Relaxed structures from a DFT study of an ordered monolayer of the phosphonic acid C12H27O3P (R-PO(OH)2 → RPO3H* + H*, R = dodecyl, H* on a surface anion) on bare MgO(100)

They can include metastable forms, forms that only their symmetry keeps from distorting, and reference structures, such as a clean host or a free molecule. Many lattices were held, and may come from another functional. Learned potentials proposed many of the starting structures, and made any amorphous part.

A slab (24 C, 54 H, 21 Mg, 27 O and 2 P atoms), relaxed in rev-vdW-DF2 with the first 14 atoms held:
128
Lattice="-8.8991 2.9664 0 -2.9664 -5.9328 0 0 0 42" pbc="T T F"
O -4.468 -4.457 1
Mg -8.917 -2.973 1.04
Mg -5.951 -2.973 1.04
Mg -2.985 -2.973 1.04
O -10.401 -1.491 1
O -7.435 -1.491 1
O -4.468 -1.491 1
O -1.502 -1.491 1
Mg -8.917 -0.007 1.04
Mg -5.951 -0.007 1.04
Mg -2.985 -0.007 1.04
Mg -0.018 -0.007 1.04
O -7.435 1.476 1
O -4.468 1.476 1
Mg -4.483 -4.449 3.081
Mg -10.383 -1.487 3.14
Mg -7.435 -1.485 3.101
O -5.978 -0.026 3.129
O -2.951 -0.009 3.13
Mg -4.467 1.474 3.104
O -2.988 -5.908 3.16
O -5.933 -2.955 3.152
O -2.996 -3.009 3.22
O -8.916 -2.936 3.169
Mg -4.491 -1.464 3.174
Mg -1.513 -1.508 3.161
O -8.926 -0.037 3.19
Mg -7.414 1.447 3.157
O -7.331 -4.432 5.033
O -4.545 -1.475 5.247
O -1.521 -1.452 5.229
O -7.449 1.457 5.188
Mg -8.906 2.835 5.194
Mg -8.884 -3.188 5.441
Mg -5.961 -2.959 5.362
Mg -3.034 -2.789 5.403
O -10.344 -1.639 5.41
Mg -3.067 -0.034 5.351
O -4.374 -4.467 5.469
Mg -8.896 0.101 5.51
Mg -5.861 0.114 5.496
O -7.469 -1.448 5.562
H -10.642 -1.353 6.331
H -4.505 -4.501 6.453
H -7.349 -1.668 6.534
O -5.604 1.374 7.23
O -2.674 -3.334 7.33
O -6.466 -3.082 7.384
O -3.213 0.332 7.369
O -9.087 0.057 7.522
P -7.126 -4.422 7.807
H -2.426 -0.746 8.239
P -1.527 -2.83 8.252
O -1.854 -1.384 8.803
H -5.671 -0.303 9.119
H -9.969 -1.89 9.353
H -3.601 -4.328 9.554
C -4.385 1.386 9.591
C -10.386 -0.928 9.708
H -8.036 -3.724 9.864
C -5.013 0.023 9.945
H -4.218 -0.741 10.023
H -6.401 -4.367 10.119
C -2.863 -4.122 10.351
H -9.657 -0.511 10.426
H -7.154 -1.552 10.59
H -8.424 2.704 10.827
H -3.197 -3.194 10.853
H -1.977 0.16 11.022
H -6.616 0.836 11.141
C -5.848 0.041 11.224
C -2.873 -5.29 11.341
H -5.774 -2.099 11.544
C -6.538 -1.298 11.474
C -1.306 0.349 11.88
H -8.732 -2.91 12.12
H -5.22 0.311 12.093
H -11.076 -2.12 12.178
H -0.972 -1.746 12.296
H -4.668 -4.689 12.401
H -3.448 -1.307 12.411
C -7.405 -1.313 12.731
H -8.175 -0.519 12.658
C -1.375 -0.855 12.819
H -7.319 -3.453 13.027
C -8.087 -2.655 12.982
C -2.798 -1.152 13.294
H -6.785 -1.048 13.608
H -2.517 -3.261 13.683
H -0.718 -0.691 13.695
H -7.289 1.656 13.682
H -4.986 -2.797 13.821
H -3.203 -0.261 13.816
C -2.902 -2.368 14.213
H -9.686 -1.882 14.217
C -8.917 -2.678 14.264
C -6.628 1.913 14.531
H -5.86 1.115 14.563
C -4.326 -2.644 14.697
H -4.036 -4.749 15.089
H -8.269 -2.417 15.122
H -2.239 -2.227 15.09
H -6.514 -4.277 15.249
H -4.717 -1.749 15.219
H -8.779 0.287 15.307
C -4.423 -3.858 15.621
C -7.43 1.898 15.831
H -8.206 2.687 15.791
C -5.84 -4.148 16.118
C -8.093 0.556 16.132
H -7.323 -0.241 16.152
H -2.587 -0.329 16.436
H -3.755 -3.71 16.492
H -6.223 -3.268 16.673
H -5.07 0.121 16.686
H -6.765 2.173 16.672
H -10.196 -1.108 16.983
C -2.955 0.543 17.007
H -9.64 1.329 17.426
C -4.365 0.259 17.522
C -8.857 0.548 17.456
H -8.719 -1.594 17.839
C -9.489 -0.806 17.772
H -2.262 0.662 17.861
H -4.398 -0.652 18.141
H -4.742 1.097 18.134
H -8.169 0.84 18.271
H -10.038 -0.79 18.727
